| Formula | Space group | Functional | Remark | Result |
|---|---|---|---|---|
| V7Cu | I4/mmm | PET-OMat-S (machine-learned potential) | - | cell volume per atom 13 Å3/atom |
| Ba4P2S | Fd-3m | r2SCAN | doubtful | hole effective mass m_h* harmonically averaged over directions 1.953 m_e |
| Rh3Ni5 | I-4m2 | HSE12s | doubtful: the cell isn't fully relaxed | cell volume per atom 13 Å3/atom |
| Mn3As | Cmcm | MS-PBEl | not the ground state | magnetic moment per atom 2.7 μB/atom |
| Ca2AsI | P3m1 | PBEsol | - | crystallographic density D_x 3.512 g/cm^3; nearest-neighbor distance averaged over all atoms 2.947 Å; unit-cell edge length a 4.393 Å; lattice parameter c 7.980 Å; ⟨d⟩ from the As site to its 6 NNs 2.907 Å |
| CsNa2As | R-3m | PBEsol | - | ΔE_f -0.3 eV atom⁻¹ |
| Ga2AsTe | P63/mmc | HSE06 | - | cell volume per atom 22 Å3/atom |
| Ni3Nb2S8 | P-3m1 | HSE06+D3(BJ) | not the ground state | largest local magnetic moment (spin contribution) 1.485 μB |